DFT results

According to r²SCAN+rVV10 and r²SCAN, monoclinic As2Se3 in No. 14 has a dominant Raman mode frequency of 250 cm-1, a % of total integrated Raman intensity in the dominant peak of 27, a scattering efficiency of the strongest Raman line of 9700 ×10⁻⁹ per cm per sr, a total Raman scattering efficiency of 36000 ×10⁻⁹ per cm per sr and an average high-frequency dielectric constant ε∞ of 9.02. In the lab, As2Se3 (phase not stated) shows an electronic permittivity of 8.8 (along c, 300 K).
According to r2SCAN meta-GGA, BaAu2(SO4)4 in C2/m has a dominant Raman mode frequency of 1205 cm-1, a % of total integrated Raman intensity in the dominant peak of 22, a scattering efficiency of the strongest Raman line of 680 ×10⁻⁹ per cm per sr, a total Raman scattering efficiency of 3100 ×10⁻⁹ per cm per sr and an average high-frequency dielectric constant ε∞ of 2.93.
At the r²SCAN+rVV10 and r²SCAN level, BaCaAuBi in No. 216 shows a dominant Raman mode frequency of 101 cm-1, a % of total integrated Raman intensity in the dominant peak of 95, a scattering efficiency of the strongest Raman line of 12000 ×10⁻⁹ per cm per sr, a total Raman scattering efficiency of 12000 ×10⁻⁹ per cm per sr and an average high-frequency dielectric constant ε∞ of 22.27.
According to r2SCAN meta-GGA, SrLa2F8 in No. 8 has a dominant Raman mode frequency of 296 cm-1, a % of total integrated Raman intensity in the dominant peak of 17, a scattering efficiency of the strongest Raman line of 12 ×10⁻⁹ per cm per sr, a total Raman scattering efficiency of 68 ×10⁻⁹ per cm per sr and an average high-frequency dielectric constant ε∞ of 2.45.
According to r2SCAN meta-GGA, Ag2GaAlS4 in No. 82 has a dominant Raman mode frequency of 291 cm-1, a % of total integrated Raman intensity in the dominant peak of 52, a scattering efficiency of the strongest Raman line of 1200 ×10⁻⁹ per cm per sr, a total Raman scattering efficiency of 2300 ×10⁻⁹ per cm per sr and an average high-frequency dielectric constant ε∞ of 5.72.
At the r2SCAN meta-GGA level, IrP3O9 in No. 2 shows a dominant Raman mode frequency of 261 cm-1, a % of total integrated Raman intensity in the dominant peak of 14, a scattering efficiency of the strongest Raman line of 46 ×10⁻⁹ per cm per sr, a total Raman scattering efficiency of 330 ×10⁻⁹ per cm per sr and an average high-frequency dielectric constant ε∞ of 2.78.
At the r²SCAN+rVV10 and r²SCAN level, C3H5LiO2 in No. 14 shows a dominant Raman mode frequency of 3004 cm-1, a % of total integrated Raman intensity in the dominant peak of 22, a scattering efficiency of the strongest Raman line of 82 ×10⁻⁹ per cm per sr, a total Raman scattering efficiency of 370 ×10⁻⁹ per cm per sr and an average high-frequency dielectric constant ε∞ of 2.27.
At the r2SCAN meta-GGA level, ZnSc2S4 in Fd-3m shows a dominant Raman mode frequency of 214 cm-1, a % of total integrated Raman intensity in the dominant peak of 83, a scattering efficiency of the strongest Raman line of 920 ×10⁻⁹ per cm per sr, a total Raman scattering efficiency of 1100 ×10⁻⁹ per cm per sr and an average high-frequency dielectric constant ε∞ of 6.79.
At the r2SCAN meta-GGA level, Heusler Ni2MnSn shows a dominant Raman mode frequency of 141 cm-1.
At the r2SCAN meta-GGA level, ScGa3N4 in No. 8 shows a dominant Raman mode frequency of 597 cm-1, a % of total integrated Raman intensity in the dominant peak of 16, a scattering efficiency of the strongest Raman line of 61 ×10⁻⁹ per cm per sr, a total Raman scattering efficiency of 380 ×10⁻⁹ per cm per sr and an average high-frequency dielectric constant ε∞ of 5.77.
According to r2SCAN meta-GGA, K5Nb(CN)8 in No. 82 has a dominant Raman mode frequency of 2150 cm-1, a % of total integrated Raman intensity in the dominant peak of 18, a scattering efficiency of the strongest Raman line of 250 ×10⁻⁹ per cm per sr, a total Raman scattering efficiency of 1400 ×10⁻⁹ per cm per sr and an average high-frequency dielectric constant ε∞ of 2.88.
At the r2SCAN meta-GGA level, AgAl5S8 in No. 216 shows a dominant Raman mode frequency of 471 cm-1, a % of total integrated Raman intensity in the dominant peak of 44, a scattering efficiency of the strongest Raman line of 260 ×10⁻⁹ per cm per sr, a total Raman scattering efficiency of 590 ×10⁻⁹ per cm per sr and an average high-frequency dielectric constant ε∞ of 5.95.
According to r2SCAN meta-GGA, In3PO4 in No. 173 has a dominant Raman mode frequency of 60 cm-1, a % of total integrated Raman intensity in the dominant peak of 38, a scattering efficiency of the strongest Raman line of 7000 ×10⁻⁹ per cm per sr, a total Raman scattering efficiency of 19000 ×10⁻⁹ per cm per sr and an average high-frequency dielectric constant ε∞ of 6.75.
At the r2SCAN meta-GGA level, wurtzite LaN shows a dominant Raman mode frequency of 322 cm-1, a % of total integrated Raman intensity in the dominant peak of 76, a scattering efficiency of the strongest Raman line of 3100 ×10⁻⁹ per cm per sr, a total Raman scattering efficiency of 4100 ×10⁻⁹ per cm per sr and an average high-frequency dielectric constant ε∞ of 6.55.
At the r²SCAN+rVV10 and r²SCAN level, AgC5O3NH4S in No. 5 shows a dominant Raman mode frequency of 1136 cm-1, a % of total integrated Raman intensity in the dominant peak of 12, a scattering efficiency of the strongest Raman line of 150 ×10⁻⁹ per cm per sr, a total Raman scattering efficiency of 1300 ×10⁻⁹ per cm per sr and an average high-frequency dielectric constant ε∞ of 3.20.
According to r²SCAN+rVV10 and r²SCAN, Ta3SBr7 in No. 8 has a dominant Raman mode frequency of 249 cm-1, a % of total integrated Raman intensity in the dominant peak of 36, a scattering efficiency of the strongest Raman line of 2400 ×10⁻⁹ per cm per sr, a total Raman scattering efficiency of 6700 ×10⁻⁹ per cm per sr and an average high-frequency dielectric constant ε∞ of 5.96.